1. amorphous In-Ga-Zn oxide (In:Ga:Zn = 10:1:1), H atom (neighbours In at 1.99 Å (which has 4 O), In at 2.21 Å (5 O), In at 2.36 Å (5 O); nearest O at 2.69 and 2.73 Å) at an O vacancy holding two H (charge +2; as one H on metal and a hydroxyl; the missing O was bonded to 4 In; nearest metals In at 2.1 Å, In at 2.2 Å, In at 2.3 Å, In at 2.3 Å and In at 3.4 Å): LAK on r2SCAN geometries (remark: such values missed their lab check, which had only other elements; a learned potential made the glass) ²H C_Q 0.022 MHz, asymmetry parameter of the nuclear quadrupole interaction 0.75
2. H2S on GaAs(110) with every top Ga capped by one OH and every top As capped by one H, intact molecule, surface coverage 0.74 nm^-2: r2SCAN+rVV10 (remark: the surface is metastable, as it has a lower form; at best metastable, as a reacted form is lower in r2SCAN+rVV10) smallest H-acceptor separation among adsorbate-donated S-H···O hydrogen bonds 1.86 Å, largest S-H bond length change, adsorbed minus free molecule 0.028 Å
3. gaseous Hf(NMe2)2(NEtMe), name: bis(dimethylamido)(ethylmethylamido)hafnium: binary-encounter-Bethe (BEB) theory on Hartree-Fock orbitals with an ωB97M-V threshold (remark: not checked against measurements; Hartree-Fock's electronic state may differ from DFT's) maximum total electron-impact ionization cross section 30.6 Å², electron kinetic energy at the ionisation cross-section peak (E_peak) 74 eV
4. amorphous InGaZnO4 of low density (5.53 g/cm³), In atom (bonded to 5 O; 3.81 Å from the defect) at interstitial H (charge -1; as H on metal; nearest metals Zn at 1.6 Å, Zn at 1.7 Å, Zn at 2.9 Å, Zn at 3.1 Å and In at 3.3 Å): DFT (r2SCAN) (remark: such values missed their lab check, which had only other elements; a learned potential made the glass; usually not the lowest form at this charge) ¹¹⁵In NMR quadrupolar coupling parameter C_Q 271 MHz, asymmetry parameter of the nuclear quadrupole interaction 0.48
5. single gas-phase pair of neutral Br and Hf atoms, interaction energy as a fraction of the bare internuclear repulsion, lowest state identified: scalar-relativistic r2SCAN (remark: not checked against measurements; lacks spin-orbit coupling, which matters here) V(r)/[Z₁Z₂e²/(4πε₀r)] at a separation of 1.1 Å 0.00394, V(r)/[Z₁Z₂e²/(4πε₀r)] at a separation of 1.2 Å 0.00281, V(r)/[Z₁Z₂e²/(4πε₀r)] at a separation of 1.3 Å 0.00199, V(r)/[Z₁Z₂e²/(4πε₀r)] at a separation of 1.4 Å 0.00138, V(r)/[Z₁Z₂e²/(4πε₀r)] at a separation of 1.5 Å 0.000917, V(r)/[Z₁Z₂e²/(4πε₀r)] at a separation of 1.6 Å 0.000575
6. intermediate in the aqueous cleavage of the Si-N bond of Si(NH2)3-N(SiH3)2 (a cluster model of silicon nitride) by NH2O⁻, 3 further explicit waters, etchant at 1 mol/L, associative path; at this point: adduct: ωB97M-V/SMD//B3LYP-D4 Wiberg bond index of the Si–N bond to the leaving group 0.64, IAO charge on the central Si atom 1.69 e, IAO charge q(N) of the leaving atom -1.32 e, WBI of the newly formed Si–O bond 0.42
7. sulfur at the coincidence-lattice interface of iridium (111) with the nitrogen-terminated (111) face of TiN, most compressed Ir site, solute density 1/1.02 nm⁻², coincidence cell 16:13, twist 13.9°, ε(TiN) = 0.8%, 0.8%: DFT (r2SCAN) (remark: not checked against measurements; an idealized interface, with no sites tried inside the TiN) solute binding energy relative to a substitutional site in bulk Ir, negative if bound -1.20 eV
8. gaseous Sn(OAc), name: (acetato)tin: ωB97X-D3(BJ) energy of zero-point vibrations 1.392 eV, lowest harmonic vibrational frequency 51 cm-1, highest harmonic vibrational frequency 3195 cm-1
9. β-Ga2O3 (C2/m) with 2.78% H occupancy of the O sublattice (N_H = 1.6×10²¹ cm⁻³), uncharged dopants in a regular array, each next to 3 gallium atoms (1 in tetrahedral positions), r2SCAN lattice as before doping, mirror-only site symmetry, SOC ignored: DFT (r2SCAN) (remark: the same calculation in HSE06 missed its lab check; another form is close in energy, and other methods may prefer it) calculated Δ(E_C − E_V) of the pristine host with the same density n of jellium-compensated electrons -0.020 eV, blue shift of the absorption edge of the undoped host at the same electron concentration in jellium 1.356 eV, electron effective mass from the plasma frequency (undoped host in jellium, same n) 0.483 m_0, unscreened plasma frequency of the undoped host with the same number of electrons in a jellium background 2.13 eV
10. single gas-phase pair of neutral Si and Ar atoms, lowest electronic state found, relative to the separated-atom limit: scalar-relativistic Hartree-Fock (remark: not checked against measurements) interaction energy at a separation of 1 Å 82.34 eV, interaction energy at a separation of 1.1 Å 55.52 eV, interaction energy at a separation of 1.2 Å 37.02 eV, interaction energy at a separation of 1.3 Å 24.70 eV, interaction energy at a separation of 1.4 Å 16.59 eV, interaction energy at a separation of 1.5 Å 11.26 eV
11. 2H-moly disulfide, substitutional lanthanum impurity at the molybdenum site, μ_i = μ_i(pure element) for every species: rev-vdW-DF2 with HSE06 band edges (remark: not converged with the cell's size; not checked against measurements) defect formation enthalpy with the Fermi energy at midgap 1.83 eV, favoured charge state with the Fermi energy at the middle of the band gap -2 e
12. adsorbed acac layer on Al/Rh-terminated RhAl(110), 1.77 nm² cell, acac: acetylacetonate: optB88-vdW//rev-vdW-DF2 (remark: not checked against measurements) average formation energy ΔE_form per adsorbed species at 4.0 adsorbates/nm², with gaseous CH4, H2O and H2 as references 4.14 eV, average formation energy ΔE_form per adsorbed species at 4.5 adsorbates/nm², with gaseous CH4, H2O and H2 as references 4.26 eV
13. AlN(0001), with NH2 on three in four of the top Al atoms and NH3 on the rest, reaction Mo(MeCp)(CO)2(NO) → Mo(MeCp)(CO)(NO)* + CO (Mo(MeCp)(CO)2(NO) = dicarbonyl(methylcyclopentadienyl)(nitrosyl)molybdenum), 1.00 nm² cell, gas at 10 Pa: transition-state theory on HSE06-D3(BJ)//r2SCAN+rVV10 (remark: not checked against measurements; the polar slab has an unscreened field) Arrhenius desorption energy E_des of the gaseous product, T = 250 °C 0.12 eV, log10(k_des/s⁻¹) of the gaseous product at 250 °C 12.5
14. zinc monosulfide (ZnS) [F-43m], intrinsic stacking fault (ISF) on (111), 2% in-plane biaxial tension (strain), periodic images 52 Å apart: HSE06 on r2SCAN geometries (remark: not checked against measurements; a shift away from the gap comes only from the repetition) calculated BGN -0.016 eV, valence-band offset relative to the perfect crystal (positive when the edge is higher) -0.006 eV, CBM shift relative to the perfect crystal 0.010 eV
15. Al adatom on Al-terminated L10 TiAl(001), unreconstructed, termination with the lowest surface energy: DFT (PBEsol) (remark: not checked against measurements) effective formation energy E_f,eff at T = 300 °C, referenced to the stoichiometric bulk 0.66 eV
16. Al single atom on pristine GaSe monolayer, free-standing: rev-vdW-DF2 on r2SCAN+rVV10 geometries (remark: the same calculation in r2SCAN+rVV10 missed its lab check; may not be converged) maximum binding energy over all sites, relative to the free atom (positive = bound) 0.98 eV